* Nb8CN4 in P4/mmm, phosphorus replacing nitrogen, x_P = 12.5%: r²SCAN near-Fermi-level density of states (DOS, window half-width ≈ 0.4 eV) 0.529 states/eV per atom
* AuAgCuIn(11-20) surface in P3m1, 4.5 Å thick film: HSE (remark: doubtful) near-Fermi-level density of states (DOS, window half-width ≈ 0.2 eV) 0.298 states/eV per atom
* HgTl2F2 in I4/mmm, neutral Tl interstitial, 25-atom cell, from the pure elements: HSE (remark: doubtful: it includes the strain energy of another functional's geometry) formation energy E_f 1.6 eV
* Ba3Nb4O12 in Im-3m: HSE (remark: doubtful: the k-mesh, or the interpolation on it, may be too coarse) near-Fermi-level density of states (DOS, window half-width ≈ 0.4 eV) 0.153 states/eV per atom